AgCuAs2S2(100) surface (space group Pmn21, orthorhombic) (5.7 Å thick layer) was studied in RPBE, where its ionization potential equals 4.79 eV. Neutral Va_Hf in a sheet of hafnium disulfide (36-atom simulation cell) was studied in PBE, where its ionization potential equals 6.43 eV.